Calculated properties

Task: estimate the r2SCAN+rVV10 result for CsScGeSe₃ (P2₁/m).
Answer: formation energy -1.37 eV/atom

Task: estimate the r2SCAN+rVV10 result for C₂₆H₃₄I₂N₆Ni (P1̄).
Answer: formation energy -0.04 eV/atom